Calculated properties

With HSE12, we obtain for the Pb₃Se₂Sn₂Te₃(100) surface [C2/m] (6.4 Å slab) a theoretical band gap of 0.60 eV. Calculations on Cu₂In₂S₄SeZn [Cm] with DFT-HSE06 yield a theoretical band gap of 0.87 eV.